When BaCaZr2O6 (space group Amm2) is calculated with PBE (remark: doubtful), the hole effective mass (harmonic mean over directions) is 1.855 mₑ.
When ZrSi$_2$N$_4$ (space group No. 6) is calculated with LDA (remark: doubtful), the hole effective mass (harmonic mean over directions) is 1.565 mₑ.
We ran PBE+D3(BJ) on W$_4$Se$_7$Te (space group No. 156) (-4.5% biaxial strain in the (0001) plane, other dimensions held) and found that its hole effective mass (harmonic mean over directions) is 0.631 mₑ, its E$_{strained}$ − E$_{unstrained}$ is 66.48 meV per atom and its half-trace of the in-plane stress tensor (compression negative) is -12.79 GPa.
We ran PBE on ZnSnMg$_6$Se$_8$ (space group No. 12) (-3% biaxial strain in the (001) plane, other dimensions held) (remark: doubtful: the gap is so narrow that the bands may be inverted) and found that its hole effective mass (harmonic mean over directions) is 0.598 mₑ.
We ran PBE+rVV10L on TiSnPb$_2$O$_6$ (space group No. 99) and found that its hole effective mass (harmonic mean over directions) is 0.632 mₑ.
We ran rev-vdW-DF2 on SnPbO$_2$ (space group No. 99) (+0.5% uniaxial strain along [110]) (remark: doubtful) and found that its hole effective mass (harmonic mean over directions) is 2.151 mₑ.
When Hf2ZrTiO8 (space group P2) is calculated with r2SCAN (remark: doubtful), the hole effective mass (harmonic mean over directions) is 2.803 mₑ.
We ran LDA (VWN) on SnGeBi$_2$Te$_5$ (space group No. 160) (remark: doubtful: the gap is so narrow that the bands may be inverted) and found that its hole effective mass (harmonic mean over directions) is 0.285 mₑ.
When chalcopyrite MgSiAs$_2$ is calculated with PBEsol, the hole effective mass (harmonic mean over directions) is 0.220 mₑ.
When Y$_2$Si$_2$O$_7$ (space group No. 227) (at 6 GPa) is calculated with rSCAN, the hole effective mass (harmonic mean over directions) is 1.470 mₑ.
When Zn$_3$Mg$_2$O$_5$ (space group No. 119) is calculated with PBEsol (remark: doubtful: the differences between the cells may be largely numerical noise or rounding), the hole effective mass (harmonic mean over directions) is 0.888 mₑ.
We ran PBE on alpha-quartz SiO$_2$ (space group No. 152) (remark: doubtful) and found that its hole effective mass (harmonic mean over directions) is 3.464 mₑ.
We ran r2SCAN on Cd4S3Se (space group P3m1) and found that its hole effective mass (harmonic mean over directions) is 0.381 mₑ.
When ZnCdMg$_2$O$_4$ (space group No. 123) is calculated with AM05 (remark: doubtful: the gap is so narrow that the bands may be inverted), the hole effective mass (harmonic mean over directions) is 0.657 mₑ.
We ran GFN1-xTB (tight binding) on TiO2-II (space group Pbcn) and found that its hole effective mass (harmonic mean over directions) is 1.079 mₑ. In experiments on TiO2 (anatase, I41/amd), the hole mass is 0.8 m_e (298 K).
When Cd3MnTe4 (space group Pmm2) (+4.5% biaxial strain in the (001) plane, other dimensions held) is calculated with r2SCAN, the hole effective mass (harmonic mean over directions) is 0.286 mₑ, the largest local spin magnetic moment μ$_{spin}$ is 4.500 μB, the E$_{strained}$ − E$_{unstrained}$ is 33.84 meV per atom and the half-trace of the in-plane stress tensor (compression negative) is 3.205 GPa.
We ran PW91 on TiSiC$_2$ (space group No. 186) and found that its hole effective mass (harmonic mean over directions) is 0.593 mₑ.
When trigonal GaAlIn2N4 (space group No. 156) (under uniaxial strain of -0.8% in the [11-20] direction) is calculated with PBEsol, the hole effective mass (harmonic mean over directions) is 0.261 mₑ, the E$_{strained}$ − E$_{unstrained}$ is 0.564 meV per atom and the uniaxial stress (+ tensile, − compressive) is -1.627 GPa.
We ran PBE on Cd2Zn3S3Se2 (space group R3m) and found that its hole effective mass (harmonic mean over directions) is 0.336 mₑ.
We ran r2SCAN on Y$_3$NTe$_3$ (space group No. 189) and found that its hole effective mass (harmonic mean over directions) is 1.764 mₑ.
We ran r2SCAN on Mo$_2$Se$_3$Te (space group No. 187) (P3m1 order with 15% unlike pairs) and found that its hole effective mass (harmonic mean over directions) is 1.043 mₑ.
We ran PBEsol on In2GaAlO6 (space group R3, rhombohedral) and found that its hole effective mass (harmonic mean over directions) is 1.692 mₑ.
We ran r2SCAN on MnKRbF$_4$ (space group No. 107) and found that its hole effective mass (harmonic mean over directions) is 1.232 mₑ and its largest local spin magnetic moment μ$_{spin}$ is 4.611 μB.
When BiGaSe2Te (space group Cm) is calculated with rev-vdW-DF2 (remark: doubtful: the gap is so narrow that the bands may be inverted), the hole effective mass (harmonic mean over directions) is 0.241 mₑ.